Simulation summary

At the r²SCAN on HSE06 geometries level, a substitutional Si impurity at the Zr site adjacent to a substitutional Ti impurity at the Zr site in m-ZrO2 (charge -1, spin 1/2, about C1 symmetry, nucleus: Zr with 7 O at 2.07 to 2.25 Å, 3.37 Å from the atom with the most spin) (remark: not checked against measurements) shows an e²qQ/h (⁹¹Zr) of -25.6 MHz.